* α-quartz silicon dioxide, P(Si)-V(O), M_tot = 0 μ_B at q = +3, M_tot = 1 μ_B at q = +2, metastable state at q = +2: HSE06 (remark: it has rearranged away from the named sites; the pair isn't bound at some charges; an unsure charge correction; such values missed their lab check) emission FWHM at 0 K for hole capture in charge state +2 0.70 eV
* diamond cubic silicon, V(Si)-Li(i), net magnetization 2 μB (q = -1), 1 μB (q = -2): r2SCAN (remark: the spin is unsure; one charge would lose its carrier to a band; such values missed their lab check) emission FWHM at 0 K for hole capture in charge state -2 0.08 eV
* monoclinic hafnium dioxide, Zr(Hf)-V(O), 3-fold Hf-coordinated O site, mean distance 2.08 Å, total magnetic moment 0 μB for q = +2 and 1 μB for q = +1: DD-r2SCAN (remark: such values missed their lab check) FWHM at 0 K of the luminescence from electron capture by a centre of charge +2 0.51 eV
* beta-Si3N4 [P63/m], As on Si's site, net spin 0 μB at charge +1 and 1 μB at charge 0: DD-r2SCAN (remark: one charge is never the lowest (negative U); such values missed their lab check) FWHM at 0 K of the luminescence from electron capture by a centre of charge +1 0.62 eV, emission FWHM at 0 K for hole capture in charge state 0 0.73 eV
* baddeleyite (zirconium oxide), Cr(Zr), net magnetization 3 μB (q = -1), 4 μB (q = -2): r2SCAN (remark: one vibration describes it poorly; the host also self-traps holes; such values missed their lab check) emission FWHM at 0 K for hole capture in charge state -2 0.45 eV
* alpha-gallium(III) nitride, V(Ga)-V(N), net magnetization 1 μB (q = +3), 2 μB (q = +2): DD-r2SCAN (remark: the spin is unsure; may be a broken-symmetry spin state; such values missed their lab check) FWHM at 0 K of the luminescence from electron capture by a centre of charge +3 0.31 eV
* 4H-silicon carbide, Os(Si), at the k site of Si, total magnetic moment 2 μ_B for q = +2 and 1 μ_B for q = +1: HSE06 (remark: such values missed their lab check) FWHM at 0 K of the luminescence from electron capture by a centre of charge +2 0.35 eV
* corundum (aluminium oxide), C(i), M_tot = 0 μ_B at q = +4, M_tot = 1 μ_B at q = +3, metastable state at q = +4: r2SCAN (remark: the same atoms are lower as another defect; an unsure charge correction; such values missed their lab check) FWHM at 0 K of the luminescence from electron capture by a centre of charge +4 0.89 eV
* β-Ga2O3 [C2/m], As on O's site, on the O site with 3 Ga neighbours at a mean 1.91 Å, net spin 0 μB at charge +1 and 1 μB at charge 0, in a metastable form at charge +1: HSE06 (remark: a lower electronic state was found; one charge is never the lowest (negative U); one vibration describes it poorly; the host also self-traps holes; such values missed their lab check) emission FWHM at 0 K for hole capture in charge state 0 0.40 eV
* CuAu-I ordered In0.5Ga0.5As, Ir(Ga), net magnetization 0 μB (q = +2), 1 μB (q = +1): HSE06 (remark: such values missed their lab check) FWHM at 0 K of the luminescence from electron capture by a centre of charge +2 0.11 eV